DFT results

O vacancy with 2 added H atoms near the amorphous HfO2/amorphous InGa3Zn2O8 interface, 0.7 Å into the a-InGa3Zn2O8 from interface 1 / HISS (remark: one site in one model; shallow levels aren't counted; the passivant doesn't stay bonded at the defect; includes a wider rearrangement of the stack) / stable charge with the Fermi level at the VBM of amorphous InGa3Zn2O8 4 e / stable charge with the Fermi level at the CBM of amorphous InGa3Zn2O8 2 e